DFT results

r²SCAN ΔSCF on r²SCAN+rVV10 geometries gives a surface Ti atom (bonded to 6 Si, and to O of the adsorbate; level with the adsorbate-free surface's top heavy atom) beside reacted N2O (split into N2 (on Ti) and O (on Si and Ti)) on pristine C54 TiSi2(001) (coverage = 0.64/nm2) (remark: its lab check passed, but had no case like this; the thin slab distorts; the surface is metastable, as it has a lower form; other products may be lower) a core-level Ti 2p3/2 binding-energy shift (relative to the substrate's own line) of 0.78 eV, an initial-state part of the Ti 2p3/2 shift (relative to the substrate's own line) of 0.98 eV and a final-state (screening) part of the Ti 2p3/2 shift (relative to the substrate's own line) of -0.20 eV.
RPBE ΔSCF on r²SCAN+rVV10 geometries predicts that a surface Ti atom (bonded to 5 N, and to O of the adsorbate; 0.2 Å above the adsorbate-free surface's top heavy atom) beside intact adsorbed OH on clean TiN(100) slab (coverage = 0.86/nm2) (remark: its lab check passed, but had no case like this) has a core-level Ti 2p3/2 binding-energy shift (relative to the substrate's own line) of 0.74 eV.
r²SCAN ΔSCF on r²SCAN+rVV10 geometries predicts that a surface Ti atom (bonded to 5 O, and to S of the adsorbate; 1.6 Å below the adsorbate-free surface's top heavy atom) beside intact adsorbed EtSH on hydroxylated anatase TiO2(001) at a terminal OH coverage of 4.7 nm⁻² (coverage = 0.78/nm2) (remark: its lab check passed, but had no case like this; the real surface's full reconstruction is left out; less sure for a transition metal in a compound) has a core-level Ti 2p3/2 binding-energy shift (relative to the substrate's own line) of -0.21 eV, an initial-state part of the Ti 2p3/2 shift (relative to the substrate's own line) of -0.26 eV and a final-state (screening) part of the Ti 2p3/2 shift (relative to the substrate's own line) of 0.05 eV.